Computed values

Calculations on a pair made of a nitrogen dopant on an oxygen site and a titanium dopant on a gallium site in monoclinic gallium(III) oxide with HSE06 (remark: N_O–Ti_Ga(+4) may not be converged) yield a metastable transition level above valence band (+4/+3) of 1.27 eV and a metastable transition level below conduction band (+4/+3) of 2.91 eV.